First-principles data

Compound & Symmetry & Case & Method & Result & experiment \\
\hline
Ge2CO2 & I-4m2 & - & LDA & bulk modulus B 88 GPa & - \\
yttrium magnesium silicide YMg$_{3}$Si$_{2}$ & P6/mmm, #191 & under an applied pressure of 0.5 GPa & r2SCAN & near-Fermi-level density of states (DOS, window half-width ≈ 0.2 eV) 0.423 states/eV per atom & - \\
NbW$_{3}$S$_{4}$Se$_{4}$ & Pm, #6 & under uniaxial strain of +1.5% in the [010] direction, other dimensions fixed & r²SCAN+D3(BJ) & near-Fermi-level density of states (DOS, window half-width ≈ 0.4 eV) 0.227 states/eV per atom; E$_{strain}$ 2.644 meV per atom; σ (uniaxial, tension positive) 2.962 GPa & - \\
Au-Sn compound AuSn$_{2}$ & Fm$\bar{3}$m, #225 & lattice parameters set to AuIn$_{2}$ values & PBE & calculated bandgap energy 0.00 eV & unstrained AuSn2 (Pbca): band gap 0 eV (a metal, no gap) \\